α-Al2O3 in R-3c, C on O's site next to Cl on O's site, in its lowest form at each charge / DD-r2SCAN (remark: the supercell may bias an open shell's anisotropy; not checked against measurements) / strain derivative of the formation energy in charge state 0 under tensile biaxial strain in the (001) plane: -472 meV/% / strain sensitivity of the defect formation energy under [100] uniaxial tensile stress, signed minimum over orientations (q = 0): -178 meV/% / strain derivative of the defect formation energy for uniaxial stress along [100] (tensile strain positive), charge state 0, maximum over defect orientations: -152 meV/%